Calculated properties

Task: estimate the r²SCAN on HSE06 geometries result for interstitial W in baddeleyite-type hafnium(IV) oxide (charge +1, spin 1/2, about C1 symmetry, nucleus: O with 4 Hf at 2.13 to 2.35 Å, 2.85 Å from the atom with the most spin).
Answer: oxygen-17 quadrupole coupling constant (QCC) 0.61 MHz and local spin population from Voronoi analysis 0.058 electrons

Q: What does LC-ωPBE-D3(BJ)/SMD//B3LYP-D4 with no outer waters give for [Fe(H2O)6]³⁺(aq) + CH3S⁻(aq) ⇌ [Fe(CH3S)(H2O)5]²⁺(aq) + H2O (ligand, in any protonation state: methanethiolate) (remark: the same calculation in ωB97M-V/SMD missed its lab check; the method's mean absolute error on like measurements is 8.8 log units; a ligand is largely a radical, so the oxidation state is only formal)?
A: The log10 of the stability constant at 25 °C is 33.4.

Q: What does ωB97M-V/C-PCM//B3LYP-D4 with no outer waters give for the aqueous complexation reaction [Fe(C2H3N3)(H2O)5]3+ + C2H3N3 = [Fe(C2H3N3)2(H2O)4]3+ + H2O (ligand, in any protonation state: 1,2,4-triazole) (remark: the same calculation in ωB97M-V/SMD missed its lab check)?
A: The log10 of the stability constant at 25 °C is 4.6.

Q: What does HSE06 give for amorphous InGaZnO4 of low density (5.24 g/cm³) (remark: a learned potential made the glass)?
A: The atomic contribution of In to the conduction-band edge state is 23 %, the atomic contribution of Ga to the conduction-band edge state is 11 %, the atomic contribution of Zn to the conduction-band edge state is 14 % and the atomic contribution of O to the conduction-band edge state is 52 %.

Task: estimate the RPBE//r²SCAN+rVV10 result for the removal of one surface atom as CuF2(g) on F adsorbed on clean Cu(111), coverage 4.6 nm⁻² (0.66 nm² slab cell) (remark: not checked against measurements; an upper bound).
Answer: E_rem, lowest value among the sites found, any ligands sourced from the surface 2.68 eV

Q: What does r²SCAN give for interstitial H in amorphous In2O3 (180-atom sample no. 2) (remark: a learned potential made the glass; the activation energy is too high, to judge by measurements)?
A: The activation energy for long-range migration out of the deepest trap site, charge +1 is 1.32 eV.

Q: What does B2GP-PLYP-D3(BJ)//ωB97X-D3(BJ) give for F atom loss from gaseous HfOF2 to form HfOF (remark: not checked against measurements)?
A: The bond dissociation energy at 0 K is 6.28 eV.

Q: What does PBEsol give for cubic zinc-blende Al0.75Sc0.25N with 2.08% of the cations substituted by Ca and 2.08% by Zr (no applied stress, one SQS realization with cell contents Al34Sc12ZrCaN48) (remark: the same calculation in HSE06 missed its lab check)?
A: The calculated band gap (counting any defect levels) is 2.25 eV.

Q: What does DD-RSH-CAM give for Re on Si's site in α-quartz SiO2 (P3221) (remark: spin-orbit coupling matters here, and is left out; less sure for a partly filled d or f shell; the host's gap may be too wide)?
A: The (+/2+) charge transition level above the VBM is 2.89 eV, the (+/2+) charge transition level below the CBM is 8.03 eV, the (0/+) charge transition level above the VBM is 5.76 eV, the donor ionization energy (0/+) is 5.16 eV, the acceptor ionization energy (-/0) is 7.44 eV and the (-/0) charge transition level below the CBM is 3.48 eV.

Task: estimate the harmonic transition-state theory on optB88-vdW//rev-vdW-DF2 result for the dissociation of adsorbed MoO2NCl into adsorbed MoO2N and Cl on Mo/N-terminated β-Mo2N(001) (remark: the same calculation in rev-vdW-DF2 missed its lab check on barriers).
Answer: log₁₀ of the forward rate constant kf (s⁻¹) at 200 °C 11.6, log₁₀ of the forward rate constant kf (s⁻¹) at 300 °C 11.8, log₁₀ of the forward rate constant kf (s⁻¹) at 400 °C 12.0 and log10(k_rev/s⁻¹) at 300 °C, per site at unit coverages 9.6

Task: estimate the RPBE//rev-vdW-DF2 result for CF2(a) → CF(a) + F(a) on the Rh(211) facet (remark: not checked against measurements).
Answer: reaction energy E_rxn, non-interacting separate adsorbates -0.76 eV

Task: estimate the PBEsol result for tin as a solute on the (0001) face of hexagonal elemental ruthenium (Ru) (P6_3/mmc) (unreconstructed vicinal (01-19) surface, close-packed B steps (triangular microfacet) alternating with A steps, mean terrace width 10.5 Å, Sn substituting for a surface Ru atom at the terrace center, one Sn per 8.1 Å of step length) (remark: converged only to about 0.04 eV).
Answer: work function minus that of the bare surface -0.04 eV

Task: estimate the LDA result for layered hexagonal (held flat) AlN with Zn on 16.7% of the cation sites and Ti on 16.7% of the cation sites (stress-free, one quasi-random Al32Zn8Ti8N48 cell) (remark: the same calculation in HSE06 missed its lab check).
Answer: calculated band gap (counting any defect levels) 0.14 eV

Q: What does r²SCAN+rVV10 give for polar o-Hf0.5Zr0.5O2 with 6.25% of the cations replaced by Sc and 1.56% of the O sites left vacant as compensation ((111) film, +1% biaxial strain, one Hf15Zr15Sc2O63 SQS) (remark: not checked against measurements)?
A: The a-axis lattice constant is 5.260 Å, the lattice constant b is 5.056 Å and the cell parameter c is 5.097 Å.

Task: estimate the PBEsol result for Ga-doped zinc-blende Al0.83Sc0.17N (8.33% of cations replaced) (no applied stress, one SQS realization with cell contents Al36Sc8Ga4N48) (remark: not checked against measurements).
Answer: energy difference from the wurtzite phase, E − E_wurtzite 63.8 meV per formula unit

Q: What does CCSD(T)//ωB97X-D3(BJ) give for gaseous SiHMe2 (name: hydridodimethylsilicon)?
A: The AEA is 0.97 eV.

Q: What does r²SCAN give for K replacing Si in beta-trisilicon tetranitride (remark: this charge state isn't settled)?
A: The nearest-neighbour K–N distance, charge state -3 is 2.43 Å and the distance of the K atom from the lattice site, charge -3 is 2.33 Å.

Q: What does HSE06 give for Au on S's site in free-standing monolayer 2H-MoS2 (remark: a lower bound, as the guest's own compounds aren't counted; not checked against measurements)?
A: The E^f(q = 0) at the Mo-rich limit, Au chemical potential set by bulk fcc Au is 1.90 eV and the E^f(q = 0) at the S-rich limit, Au chemical potential set by bulk fcc Au is 3.36 eV.

Task: estimate the rev-vdW-DF2 result for the reaction NiCl2* + H* → NiCl* + HCl* on Al/Ni-terminated NiAl(110).
Answer: length of the breaking Ni-Cl bond in the transition state 3.39 Å, forming Cl-H bond distance at the TS 1.32 Å, imaginary frequency of the transition state (magnitude, rigid slab) 29 cm-1, Q_ads^TS (Bader, net) -0.93 e and ΔE_ZPE‡ for the forward reaction 0.00 eV

Task: estimate the HSE06 ΔSCF on r²SCAN geometries result for Mg on Ga's site next to interstitial H in wurtzite GaN (P63mc) (charge 0, atom: N with 3 Ga at 1.91 to 1.92 Å and 1 Mg at 2.02 Å, 2.0 Å from the defect) (remark: such values missed their lab check).
Answer: change in nitrogen 1s binding energy from its perfect-crystal value -0.62 eV

Q: What does r²SCAN + a wind-force scattering model give for the vacancy-mediated Si self-diffusion jump in orthorhombic hafnium monosilicide (HfSi) (Pnma) (jump vector (-0.09, 0.5, 0.28) in fractional coordinates, jump length 2.45 Å) (remark: this method missed its lab check; its sign is often wrong in transition metals)?
A: The electromigration wind-force coefficient K, Z*_wind × ρ, with j parallel to the jump vector (negative = force in the direction of electron flow) is -101 uOhm cm, the wind-force coefficient for electromigration, K = ρZ*_wind, with j ∥ b (negative = force in the direction of electron flow) is 71 uOhm cm and the electromigration wind coefficient K, ρ × Z*_wind, with j ∥ c (negative = force in the direction of electron flow) is -370 uOhm cm.

Task: estimate the DD-RSH-CAM result for W at a substitutional site in diamond cubic elemental silicon (remark: a charge may not be stable).
Answer: maximum stable charge state, q_max 0.00 e and lowest thermodynamically stable charge state -1 e

Q: What does ωB97X-D3(BJ) give for the metathesis reaction NbBr5 + Al(CH3)2Cl → NbBr4Cl + Al(CH3)2Br in the gas phase?
A: The length of the first reactant's niobium–bromine bond undergoing reaction is 2.45 Å, the Mayer's bond order for the reacting niobium-bromine bond in the first-listed reactant is 1.16, the Hirshfeld atomic charge on niobium in reactant 1 is 0.61 e, the Al–Cl bond length (reacting bond, second reactant) is 2.11 Å, the Mayer bond order in reactant 2 of the Al–Cl bond involved in the reaction is 1.14 and the q(Al) (Hirshfeld, second reactant) is 0.58 e.

Q: What does PBEsol on r²SCAN+rVV10 geometries give for Hf in place of Zr at the 180° domain wall on (010) in polar orthorhombic (Pca21) Hf0.5Zr0.5O2 (with the tetragonal pattern kept and the polar layers in register, cations ordered in planes that alternate along c, charge 0, defect at (0.5, 0, 0.5) of the non-polar parent's cell, one defect per 53 Å² of wall) (remark: not checked against measurements)?
A: The defect–domain-wall binding energy (positive = attractive) is 0.000 eV and the absolute energy difference between the two domains is 0.000 eV.